Simulation summary

According to DFT (r2SCAN), HfCo8 [I4/mmm] has a density ρ of 10.20 g/cc, an average nearest-neighbor distance of 2.394 Å, a cell parameter a of 7.695 Å, a lattice parameter c of 3.575 Å and a mean distance between the cobalt site and the 12 closest atoms of 2.543 Å.
At the DFT (r2SCAN) level, YRu₂Hg₃ [P6/mmm] shows a density ρ of 11.96 g/cc, an average nearest-neighbor distance of 2.869 Å, a cell parameter a of 5.592 Å, a lattice parameter c of 4.575 Å and a mean distance between the mercury site and the 8 closest atoms of 2.798 Å.
At the DFT (r2SCAN) level, W₂Ru₂Cu₃Ni [Cm] shows a density ρ of 13.07 g/cc, an average nearest-neighbor distance of 2.549 Å, a cell parameter a of 7.239 Å, a b-axis lattice constant of 7.944 Å, a lattice parameter c of 7.236 Å and a ∠(a, c) of the conventional cell of 90.02 degrees.
According to DFT (r2SCAN), In₄NP₂Sb [Pmm2] has a density ρ of 5.499 g/cc, an average nearest-neighbor distance of 2.477 Å, a cell parameter a of 4.132 Å, a b-axis lattice constant of 4.150 Å, a lattice parameter c of 11.57 Å and an average distance from the In site to its first coordination shell of 2.505 Å.